| Crystal | Space group | Case | Theory | Remark | Result |
|---|---|---|---|---|---|
| amorphous mixed oxide of indium, gallium and zinc in the atomic proportions 1:1:2 | - | In atom (neighbours O at 2.07, 2.13, 2.14, 2.18 and 2.21 Å; nearest metal In at 3.05 Å; 4.52 Å from the defect) at an O vacancy (charge +1; the missing O was bonded to 2 In and 2 Zn; nearest metals Zn at 2.0 Å, In at 2.1 Å, In at 2.3 Å, Zn at 2.4 Å and In at 3.2 Å) | LAK on r2SCAN geometries | a learned potential made the glass; this form is never the stable one in HSE06 | s-channel spin population in the atom's projector augmented-wave sphere 0.003 electrons; p spin population ρp inside the atom's PAW sphere 0.001 electrons; atomic d spin population ρd within the PAW radius 0.000 electrons |
| NbNiGe | No. 62 | r2SCAN structure, axes b < a < c | r2SCAN meta-GGA | - | ρλ along the a axis at constant λ 13.5 ×10⁻¹⁶ Ω m²; resistivity–mean free path product for transport along b, constant-λ approximation 29.3 ×10⁻¹⁶ Ω m²; (ρ₀λ)_c, constant mean free path 21.0 ×10⁻¹⁶ Ω m²; resistivity × mean free path (constant MFP, based on direction-averaged conductivity) 19.2 ×10⁻¹⁶ Ω m² |
| 4H-SiC(0001), with one OH on each top Si atom | - | ordered monolayer of the silanetriol C12H28O3Si (O-H* + R-Si(OH)3 → O-Si(OH)2R* + H2O, R = dodecyl), 4.88 molecules per nm², 2 per cell | rev-vdW-DF2 | this kind of calculation missed its lab check; on the hexagonally stacked one of this polytype's two terraces; such tilts were far too large; the silanes aren't cross-linked | mean chain tilt from the substrate normal 26.5 ° |
| the aqueous oxidation of the Si-Sn bond of SiF3-SnH3 (a cluster model of SiGeSn) by HO2⁻ | - | 3 further explicit waters, etchant at 1 mol/L, an alternative to the lowest path found, multistep oxidation | LC-ωPBE-D3(BJ)/SMD//B3LYP-D4 | this method missed its lab check; rough, as a constrained structure stands in for a saddle | ΔG‡ at 25 °C (maximum rise in G from the reactants or any prior minimum) 74.9 kJ mol⁻¹ |
| amorphous ternary oxide containing indium and gallium in a mole ratio of 1 to 1 | - | O atom (neighbours Ga at 1.87 Å (which has 3 O), In at 2.26 Å (6 O), In at 2.27 Å (6 O), In at 2.39 Å (6 O); 2.6 Å from the defect) at an O vacancy (charge +1; the missing O was bonded to 1 In and 2 Ga; nearest metals Ga at 1.9 Å, Ga at 2.0 Å, In at 2.5 Å, In at 2.9 Å and Ga at 3.2 Å) | r2SCAN meta-GGA | not checked against measurements; a learned potential made the glass; it may ionize in a larger cell; this form is never the stable one in HSE06 | A_iso(¹⁷O) -83.0 MHz; smallest-magnitude principal value of the ¹⁷O hyperfine tensor -72.0 MHz; ¹⁷O hyperfine principal value (intermediate in magnitude) -72.0 MHz; principal value of A(¹⁷O) with the largest magnitude -104 MHz |
| reaction Al(C2H5)2(dmap)* → Al(C2H5)2* + dmap* on Al/Ni-terminated NiAl(110) | - | dmap: 1-dimethylamino-2-propoxide | RPBE//rev-vdW-DF2 | the reactant is unbound in this method, so this means little | activation barrier relative to the adsorbed reactant 0.55 eV |
| amorphous phase of InGaZnO4 (3 K/ps quench) | - | In atom (with a share of the trapped electrons; neighbours O at 2.09, 2.18, 2.24 and 2.26 Å; nearest metal Zn at 2.82 Å; 4.88 Å from the defect) at interstitial H (charge -1; as a hydroxyl; nearest metals Ga at 2.4 Å, Ga at 2.5 Å, Zn at 2.5 Å, Ga at 2.8 Å and In at 2.8 Å) | r2SCAN meta-GGA | such values missed their lab check, which had only other elements; a learned potential made the glass; the structure isn't a minimum in HSE06; metals trap two of the electrons, and in HSE06 such forms are almost never as stable as charge +1; includes a lasting rearrangement of the glass | ¹¹⁵In quadrupole coupling C_Q (eQV_zz/h) 141 MHz; electric-field-gradient (EFG) asymmetry η 0.70 |
| wurtzite-type AlN with magnesium substituted on 4.17% and vanadium on 2.08% of the cation sites | - | stress-free, one quasi-random Al45Mg2VN48 cell, single domain | HSE06 hybrid DFT | the same calculation in r2SCAN+rVV10 missed its lab check | piezoelectric charge constant d33 5.8 pm/V; piezoelectric charge constant d31 -2.3 pm/V; piezoelectric charge constant d15 -2.5 pm/V; d33,f piezo coefficient of a clamped thin film (c-axis direction) 4.37 pm/V |